CdZn3O4 (No. 6), silver-for-cadmium substitution (AgCd) (site 2 of 2), 1/4 substitution / r2SCAN meta-GGA / total spin magnetic moment of the cell: 1 μB / maximum atom-resolved spin moment: 0.285 μB
cesium tetrafluoroarsenite (CsAsF4) (No. 5), (100) slab, 7.6 Å thick / DFT (PBEsol) / calculated band-gap energy: 4.75 eV
Pt5Se6Te4 (No. 164), indium-for-platinum substitution (InPt) (next to 3 Se and 3 Te), 1/20 substitution / r2SCAN+D3(BJ) / unit-cell parameter a: 3.876 Å / unit cell dimension c: 25.81 Å / mean distance between the dopant and its 6 nearest neighbours: 2.795 Å / per-atom volume change ΔV/V0: 0.764 %
Ti6MoWSi8 (No. 65) / DFT (PBEsol) / formation energy: -0.48 eV per atom
LaPd4Zn (No. 65), neutral zinc vacancy (VZn), supercell size: 36 atoms / r2SCAN meta-GGA / mean outward relaxation of the nearest neighbours around the defect: -0.022 Å / maximum atomic displacement in the host lattice: 0.046 Å
L10 AuCu (P4/mmm), V substituting for Cu, 1 in 16 / vdW-DF2 (remark: doubtful: it includes the strain energy of another functional's geometry) / substitutional energy: 0.32 eV
kesterite-type copper zinc tin selenide, boron-for-tin substitution (BSn), 1/4 substitution / r2SCAN meta-GGA / unit-cell parameter a: 5.606 Å / unit cell dimension c: 11.22 Å / mean distance between the dopant and its 4 nearest neighbours: 2.127 Å / per-atom volume change ΔV/V0: -4.619 %
Pd8ON15 (No. 1), middle one of the dopant pairs / r2SCAN meta-GGA / closest separation of the O atom pair: 3.085 Å
HfNbS2Te2 (P2/m), sheet, 1 layer / HSE06+D3(BJ) / E_vac − EF: 4.75 eV
Hg3Zn3S4Te2 (No. 8) / Stillinger-Weber (force field) / Hill-averaged shear modulus GH: 26.90 GPa / E_VRH: 71.82 GPa / maximum phonon frequency at Γ (simulation cell): 417.6 cm-1 / ν_VRH: 0.335 / longitudinal wave velocity of the polycrystalline aggregate: 4.088 km/s / transverse elastic wave velocity in the polycrystal: 2.036 km/s
CaAgSeCl (No. 166) / r2SCAN+rVV10 / calculated largest eigenvalue gap in the neighborhood of the Fermi level: 2.047 eV / calculated E_gap (HOMO-LUMO): 2.047 eV
Pd5BiAs (No. 123) / optB88-vdW / N(E) within ~0.4 eV of EF: 0.529 states/eV per atom
(100) Co2AgCu surface (No. 139), 7.1 Å thick / r2SCAN meta-GGA / calculated band-gap energy: 0.00 eV
(10-10) LuPdAl surface (No. 189), 18.6 Å thick / r2SCAN+rVV10 / N(E) within ~0.2 eV of EF: 0.621 states/eV per atom
SrCaSi (No. 157), neutral nitrogen in an interstitial position (N_i), supercell size: 27 atoms / GAM (remark: doubtful) / total spin magnetic moment of the cell: 0.064 μB / maximum atom-resolved spin moment: 0.005 μB
Ru2Co3, film, in (001) orientation,, approximately 13 Å thick, {110} in cubic notation / vdW-DF-C09 / N(E) within ~0.2 eV of EF: 1.495 states/eV per atom / electron spin polarization in an energy window around EF: -16.54 % / maximum atom-resolved spin moment: 1.334 μB
(001) Pd6Au5In surface (No. 71), 12.5 Å thick / PET-OMat-S (machine-learned potential) / surface formation energy: 1.13 J m⁻²
(110) MoIr surface (No. 123), 3.9 Å thick / r2SCAN+SOC (remark: doubtful) / N(E) within ~0.2 eV of EF: 1.012 states/eV per atom
CdSn3Te4 (No. 123) / r2SCAN+SOC (remark: doubtful: the k-mesh, or the interpolation on it, may be too coarse) / N(E) within ~0.2 eV of EF: 0.143 states/eV per atom
AsOF (No. 14) / rVV10 / calculated largest eigenvalue gap in the neighborhood of the Fermi level: 3.713 eV / calculated E_gap (HOMO-LUMO): 3.713 eV
SrSn5Te6 (C2/m) / r2SCAN meta-GGA / unit-cell parameter a: 7.899 Å / cell parameter along the b axis: 13.67 Å / unit cell dimension c: 7.894 Å / density: 5.977 g/cc / nearest-neighbor distance averaged over all atoms: 3.186 Å / β angle of the conventional unit cell: 109.5 °
Ba3Ga2 (No. 127), neutral barium vacancy (VBa) (15-fold site), supercell of 40 atoms, under barium-rich conditions / r2SCAN meta-GGA / defect formation energy: 1.67 eV
Ti5RhPd4 (P4/mmm), Hf substituting for Ti (site 3 of 3), 1 in 20 / r2SCAN-L (remark: doubtful: it includes the strain energy of another functional's geometry) / substitutional energy: 0.02 eV
Cs2UO4 (I4/mmm) / HSE06 hybrid DFT / mean atomic volume: 20.9 A^3/atom